Calculated properties

[HSE06] tetragonal SrTiO3 in I4/mcm, Cr on Ti's site, charge -1, spin 3/2, about C1 symmetry, nucleus: Ti with 6 O at 1.91 to 2.02 Å, 3.88 Å from the atom with the most spin, mean of 3 alike (remark: not checked against measurements; some of the distortion may be the host's own; its structure isn't quite that of the measured centre): ⁴⁷Ti quadrupolar coupling constant = -6.94 MHz, nuclear quadrupole coupling asymmetry η = 0.61
[r2SCAN ΔSCF on r2SCAN+rVV10 geometries] Si(100)-(2×1) slab with one OH at the same end of every dimer in a row and one H at the opposite end, Sn atom (in C6H18N3Sn; bonded to 3 N, and to O of the surface) of the adsorbed product of the step O-H* + Sn(NMe2)4 → O-Sn(NMe2)3* + HNMe2, areal coverage of 0.85 per square nanometer (remark: not checked against measurements; the surface is metastable, as it has a lower form; the product may have lower forms): initial-state part of the Sn 3d5/2 shift (relative to Sn bonded to 4 N in gaseous Sn(NMe2)4) = 1.01 eV
[DD-r2SCAN] wurtzite AlN in P63mc, Ge on Al's site next to Hf on Al's site, in its lowest form at each charge (remark: not checked against measurements): algebraically smallest eigenvalue of P_ij, the elastic dipole tensor, in the 0 charge state (positive if the crystal expands) = 11.2 eV, intermediate eigenvalue of the elastic dipole tensor in charge state 0 (positive for lattice expansion) = 19.6 eV, maximum eigenvalue of the elastic dipole tensor P_ij for q = 0 (positive = expansive) = 28.1 eV
[r2SCAN on HSE06 geometries] hexagonal lanthanum oxide in P-3m1, no. 164, Si–Ge defect pair (Si_La–Ge_La), charge -1, spin 1/2, about C1 symmetry, nucleus: Si with 4 O at 1.62 to 1.68 Å and 1 La at 3.22 Å, part of the defect, 4.25 Å from the atom with the most spin (remark: this charge is never the stable one; the isotropic part lacks core polarization): A_iso(²⁹Si) = -5.66 MHz, anisotropic ²⁹Si hyperfine constant b (A∥ = a + 2b) = -0.33 MHz
[optB88-vdW//rev-vdW-DF2] CH₃N(CH₂)CH₃ adsorbed on the Al-terminated Ni₂Al₃(10-11) surface (remark: the same calculation in rev-vdW-DF2 missed its lab check): energy of formation from CH₄(g), NH₃(g) and H₂(g) = 1.28 eV
[r2SCAN+rVV10] β-Si₃N₄(0001) functionalized with NH₂ at 6.0/nm² and NH at 6.0/nm², band of the scissor of NH2 bonded to Si (4 modes per cell) at the reacting site before the step N-H* + HfCl4 → N-HfCl3* + HCl, in-plane cell area of 1.5 nm² (remark: such values missed their lab check in r2SCAN+rVV10): intensity-weighted centroid of the harmonic frequencies = 1531 1/cm, vibrational wavenumber in the harmonic approximation with hydrogen exchanged for deuterium = 1150 1/cm
[r2SCAN] Si vacancy near the interface of a pseudomorphic Ge layer grown on Si(001), 3.4 Å into the Si from interface 1, at a site bonded to 4 Si (remark: one site in one model; shallow levels aren't counted): stable defect charge state q from VBM to CBM of Ge = -2 e
[optB86b-vdW on r2SCAN geometries] Ti₂AlC in P6₃/mmc, no. 194, Fe dopant on a C site (remark: not checked against measurements): Fe impurity formation energy, referenced to bulk Fe and diamond = 4.83 eV
[r2SCAN] diffusion of the pair of substitutional W and a vacancy on Al sites along the Σ5 (310)[001] symmetric tilt grain boundary in L12 Al3Sc (remark: not checked against measurements): segregation energy relative to the same defect in bulk Al₃Sc (negative = favourable) = -2.57 eV
[HISS] interstitial-type O defect near the boundary of non-crystalline HfO₂ on non-crystalline InGa₃Zn₂O₈, 0.2 Å into the amorphous InGa₃Zn₂O₈ layer from interface #1, charge-0 geometry bonded to 1 Hf + 1 O + 1 Zn, charge--2 geometry bonded to 1 Hf + 1 In + 1 Zn (remark: one site in one model; a metastable level in HSE06; includes a wider rearrangement of the stack; the defect moves or rebonds away from this site; not converged with the cell's size; its depth differs with its charge; the same calculation in HSE06 missed its lab check): (-1/-2) charge transition level above the VBM of amorphous InGa₃Zn₂O₈ = 2.43 eV
[r2SCAN] single He atom inserted into amorphous W₂N, in one cell, at the most stable site, with nearby atoms N 2.20, W 2.22, N 2.23, N 2.24, W 2.40, N 2.46, N 2.50, W 2.77 Å away (remark: a learned potential made the glass): AIM charge of He = -0.06 e, approximate partial atomic volume of helium = 3.3 Å^3, max. host atom displacement (N moves most) = 0.22 Å
[r2SCAN+rVV10] bare Ta(110), N atom (bonded to 2 C and Si, and to Ta of the surface) of intact adsorbed SiMe3(NMe2), coverage 0.81 per nm²: N–C bond length = 1.49 Å, N–Si bond length = 1.83 Å, N(adsorbate)-Ta(surface) bond distance = 2.39 Å, height above the topmost non-hydrogen atom of the adsorbate-free surface = 2.7 Å
[rev-vdW-DF2] the reaction SiI2N(CH3)2* → N(CH3)2* + SiI2* on Si-terminated Mo5Si3(110): stretched N-Si bond length in the TS geometry (bond breaking) = 2.81 Å, absolute value of the transition-state imaginary frequency, frozen slab = 151 1/cm, q_Bader(ads) at the TS = -0.78 e, ΔZPE‡ (forward) = -0.06 eV
[PBEsol on HSE06 geometries] alpha-quartz germanium dioxide, N–Al defect pair (N_O–Al_Ge), charge +1, spin 1/2, about C1 symmetry, nucleus: Ge with 3 O at 1.72 to 1.77 Å and 1 N at 1.92 Å, 1.92 Å from the atom with the most spin (remark: the isotropic part lacks core polarization): ⁷³Ge isotropic HF parameter a = 7.92 MHz, anisotropic ⁷³Ge hyperfine coupling constant b (A∥ = a + 2b) = 0.55 MHz
[ωB97M-V//ωB97X-D3(BJ)] gas-phase protolysis Pt(MeCp)(CH3)(NH2)2 + NH3 → Pt(MeCp)(NH2)3 + CH4 (remark: this method missed its lab check on activation energies): activation enthalpy ΔH‡ at 298 K for the singlet pathway from isolated reactants = 199.0 kJ mol⁻¹
[HISS] an As vacancy near the interface of pseudomorphic In0.5Ga0.5As on InP(001), 3.7 Å into the In0.5Ga0.5As from interface 1, at a site bonded to 2 Ga + 2 In (remark: one site in one model; a metastable level in HSE06; the same calculation in HSE06 missed its lab check): E(+3/+2) − E_V, with E_V of In₀.₅Ga₀.₅As = 0.23 eV
[r2SCAN] a-InGaZnO₄ (low density, 5.53 g/cc), O atom (bonded to 1 In, 1 Ga and 1 Zn; 3.03 Å from the defect) at two interstitial H from a split H2 (charge 0; as one H on metal and a hydroxyl; the metals nearest to either H are Zn at 1.7 Å, Zn at 1.7 Å, Zn at 2.3 Å, Ga at 2.4 Å and Ga at 2.6 Å) (remark: not checked against measurements; a learned potential made the glass; with the core hole its sign may differ): initial-state contribution to the O 1s binding energy shift from the average over O atoms in the defect-free film = -0.78 eV, initial-state chemical shift of the O 1s XPS binding energy from the same atom's defect-free value = -0.31 eV
[r2SCAN+rVV10] bare (111)-oriented copper surface, surface Cu atom (bonded to H and 9 Cu; 0.1 Å above the adsorbate-free surface's top heavy atom; one of 3 alike) beside the adsorbed product of the step Et* → CH2=CH2* + H* (earlier: Et is adsorbed alone), areal coverage of 1.14 per square nanometer (remark: the product may have lower forms): Cu–H bond length = 1.73 Å, d_min(Cu–Cu) = 2.49 Å, maximum bond distance r_max(Cu–Cu) = 2.56 Å
[HSE06 on r2SCAN geometries] amorphous In-Ga-O with In:Ga = 1:5, In atom (bonded to 6 O; 3.71 Å from the defect) at an O vacancy (charge 0; the missing O was bonded to 3 Ga; nearest metals Ga at 1.4 Å, Ga at 1.6 Å, Ga at 2.8 Å, Ga at 3.2 Å and Ga at 3.4 Å) (remark: such values missed their lab check, which had only other elements; a learned potential made the glass): quadrupole coupling constant C_Q of ¹¹⁵In = 113 MHz
[PBEsol on r2SCAN geometries] Mo2C in Pbcn, Sb migration by the vacancy mechanism, on Mo's site, paired with a vacancy of Mo, axes a < c < b (remark: not checked against measurements; activation energies built on it missed their lab check): migration energy along [100] = 4.23 eV, upper-bound migration barrier for diffusion in the (010) plane = 4.37 eV, upper bound on the barrier to 3D long-range migration, E_m = 4.39 eV, highest transition-state energy among the impurity hops, referenced to the ground-state impurity–vacancy complex = 4.03 eV
[r2SCAN] Ge substituting for Al at the Σ5 (310)[001] symmetric tilt grain boundary in CsCl-type RhAl, most stable site, one solute atom per 0.84 nm²: distance from the Ge solute to the nearest Rh atom = 2.51 Å, distance from the Ge solute to the nearest Al atom = 2.55 Å, Q_Bader(Ge solute) = -0.02 e, Voronoi volume V_V of solute Ge = 14.2 Å^3
[r2SCAN+rVV10] isolated Sc atom on a suspended pristine GaSe monolayer, at the first-order saddle point of the penetration path: distortion energy of the sheet = 2.94 eV
[RPBE] isolated Au adatom on strained Ni(111) (in-plane ε_xx = ε_yy = −1.5%): nearest-neighbour distance to Ni at the preferred adsorption site = 2.57 Å, adatom height at the lowest-energy site, relative to the outermost atom of the clean surface = 2.12 Å, QTAIM (Bader) charge at the minimum-energy site = -0.25 e, Hirshfeld spin moment (absolute value) of the adsorbed atom at its global-minimum adsorption site = 0.07 μ_B, energy cost of moving from the fcc to the hcp hollow = 0.023 eV
[r2SCAN+rVV10//rev-vdW-DF2] reaction Zr(N(CH3)2)3* → Zr(N(CH3)2)2* + N(CH3)2* on Al-terminated D023-ZrAl3(110) (remark: this method puts whole depositions too far uphill): surface reaction energy ΔE, each adsorbate in its own cell = -0.56 eV